formula, symmetry, case, theory, result
CrTiNbN3 (chromium titanium niobium nitride), "P3m1, trigonal", -3% biaxial strain in the (0001) plane, DFT (PBE), mean atomic volume 9 Å^3/atom
Ba2CuWSe6 (barium copper tungsten selenide), "I4/m, tetragonal", -, AM05, calculated VBM–CBM gap 0.0 eV
zinc-blende InP, -, -1.5% biaxial strain in the (001) plane, Vashishta (force field), E_strain 3.476 meV/atom; direction-averaged in-plane stress σip (positive for tension) -1.486 GPa
W3MoO12, P4, -2.4% biaxial strain in the (100) plane, PET-MAD-S 1.6 (machine-learned potential), mean atomic volume 13 Å^3/atom
HgZn2PAs, P4mm, -, DFT-LDA, mean atomic volume 20 Å^3/atom
MnSe (manganese selenide), "R-3m, rhombohedral", on the lattice of MnS, DFT (r2SCAN), maximum local spin moment 4.120 μB
Ti4CrN5 (titanium chromium nitride), "I4/m, tetragonal", -, DFT-LDA, net magnetic moment μ 0.2 Bohr magnetons per atom
TiSiC2, "P3m1, trigonal", -, RPBE, calculated VBM–CBM gap 1.2 eV